[r2SCAN] monoclinic ZnWS₄ (No. 13): formation energy = -0.53 eV/atom
[WC] orthorhombic Na₂SnI₄ (No. 65) (remark: without LO-TO splitting): highest zone-center phonon frequency = 184 cm-1